r2SCAN predicts that Ga4B3N7 in R3m, no. 160 has a Debye temperature ΘD from the average sound velocity of 662.6 K. evGW0@r²SCAN predicts that ordered AgCNTe0.75S0.25 in Pm, no. 6 has a calculated smallest valence-to-conduction band gap at the same k-point of 3.109 eV and a median photon energy of the optical transitions of 6.938 eV. SCAN gives magnesium hafnium carbide (MgHf3C) in Pm-3m, no. 221 a density of states N(E) averaged over approximately EF ± 0.2 eV of 0.407 states/eV per atom. LDA predicts that ordered ZrS0.25Se1.5Te0.25 in P3m1, no. 156 has a density of states N(E) averaged over approximately EF ± 0.4 eV of 0.223 states/eV per atom. r2SCAN predicts that Pb4GeSi7 in P3m1 (at 8 GPa) has a volumetric change of -11.23 %. r²SCAN-L gives tellurium in P3_121, no. 152 (uniaxial strain ε = +2.4% along [0001]) a calculated smallest valence-to-conduction band gap at the same k-point of 0.351 eV. Experiment gives unstrained Te (P3121) a band gap of 0.33 eV (298 K). PET-MAD-S 1.6 (machine-learned potential) gives Ba3SiBr2 in Immm (remark: without LO-TO splitting) a highest-frequency Γ mode without LO–TO splitting of 204 1/cm. rMS-RPBEl gives ordered Ba0.5Sr0.5HBr2 in P1, no. 1 (P1 atomic arrangement with 67% mixed pairs) (remark: doubtful: it includes the strain energy of another functional's geometry) a formation energy per atom of -1.62 eV atom⁻¹. vdW-DF2 gives CoFe2Se4 in C2/m a density of states N(E) averaged over approximately EF ± 0.2 eV of 0.866 states/eV per atom, a spin polarization around the Fermi energy of -33.42 % and a largest local spin magnetic moment μ_spin of 1.992 μB. HSE06+D3 predicts that carbon disulphide in Cmce, no. 64 has an average volume per atom of 29.5 Å3/atom. RPA@r²SCAN predicts that the Pt-Pd-Sn compound PtPd2Sn in P4/mmm, no. 123 has a formation energy per atom of -0.54 eV atom⁻¹. PET-OMAD-S (machine-learned potential) predicts that niobium molybdenum oxide (Nb2MoO8) in Cmm2, no. 35 (+2% equibiaxial strain in (001)) has an average volume per atom of 14.4 Å3/atom.